Simulation summary

Calculations on 2L-RbCSO3F3 with r2SCAN+rVV10 (remark: this method failed a lab check: normal stiffness) yield a perpendicular interlayer spring constant per unit area (k_⊥) of 8.21 GPa/nm. Calculations on bilayer ZrNCl with r2SCAN+rVV10 (remark: this method failed a lab check: normal stiffness) yield a perpendicular interlayer spring constant per unit area (k_⊥) of 48.8 GPa/nm. Calculations on bilayer NbS2Br2 with r2SCAN+rVV10 (remark: this method failed a lab check: normal stiffness) yield a perpendicular interlayer spring constant per unit area (k_⊥) of 42.5 GPa/nm. Calculations on 2L-SnF4 with r2SCAN+rVV10 (remark: this method failed a lab check: normal stiffness) yield a perpendicular interlayer spring constant per unit area (k_⊥) of 150 GPa/nm. With r2SCAN+rVV10, we obtain for bilayer PdTeSe a perpendicular interlayer spring constant per unit area (k_⊥) of 144 GPa/nm, a shear stiffness K_s of 49.7 GPa/nm and an interlayer gap d_gap (nucleus to nucleus) of 2.39 Å. With r2SCAN+rVV10, we obtain for 2L-SnPS3 a perpendicular interlayer spring constant per unit area (k_⊥) of 37.3 GPa/nm, a shear stiffness K_s of 9.85 GPa/nm and an interlayer gap d_gap (nucleus to nucleus) of 3.10 Å. Calculations on 2L Sb with r2SCAN+rVV10 (remark: this method failed a lab check: normal stiffness) yield a perpendicular interlayer spring constant per unit area (k_⊥) of 74.5 GPa/nm. Calculations on 2L-PdTe2 with r2SCAN+rVV10 yield a perpendicular interlayer spring constant per unit area (k_⊥) of 121 GPa/nm, a shear stiffness K_s of 48.1 GPa/nm and an interlayer gap d_gap (nucleus to nucleus) of 2.51 Å. With r2SCAN+rVV10, we obtain for 2L-BaPSe3 a perpendicular interlayer spring constant per unit area (k_⊥) of 61.9 GPa/nm, a shear stiffness K_s of 9.62 GPa/nm and an interlayer gap d_gap (nucleus to nucleus) of 3.13 Å. Calculations on 2L-YTe3 with r2SCAN+rVV10 yield a perpendicular interlayer spring constant per unit area (k_⊥) of 53.3 GPa/nm, a shear stiffness K_s of 14.5 GPa/nm and an interlayer gap d_gap (nucleus to nucleus) of 3.73 Å. Calculations on bilayer CuC2S2O6F6 with r2SCAN+rVV10 (remark: this method failed a lab check: normal stiffness) yield a perpendicular interlayer spring constant per unit area (k_⊥) of 50.2 GPa/nm. With r2SCAN+rVV10, we obtain for 2L-PtSe2 a perpendicular interlayer spring constant per unit area (k_⊥) of 40.0 GPa/nm, a shear stiffness K_s of 36.0 GPa/nm and an interlayer gap d_gap (nucleus to nucleus) of 2.80 Å.